According to DFT (LDA), a freestanding sheet of NiIBr in R3m, rhombohedral (4 layers) has a net magnetization of 0.64 μ_B/atom. According to DFT (LDA), a freestanding sheet of 1T-CrTe2 in P-3m1, trigonal (4 layers) has a net magnetization of 0.79 μ_B/atom. According to DFT-r2SCAN, Mn2CoPtNi12 in I4/mmm has a net magnetization of 1.17 μ_B/atom. At the DFT-PBEsol level, the (101) face of BaMn2P2 in I4/mmm, tetragonal (7.2 Å film) shows a net magnetization of 0.84 μ_B/atom. According to DFT-PBEsol, CoNiBr4 in C2/m, monoclinic has a net magnetization of 0.83 μ_B/atom. According to DFT-PBEsol, B2 PdMn in Pm-3m, cubic has a net magnetization of 2.20 μ_B/atom. According to WC, the (100) face of Fe5Ni2 in C2/m, monoclinic (12.2 Å film) has a net magnetization of 1.92 μ_B/atom. At the DFT-PBEsol level, the (10-10) face of PdNi in R-3m, rhombohedral (3.8 Å film) shows a net magnetization of 0.57 μ_B/atom.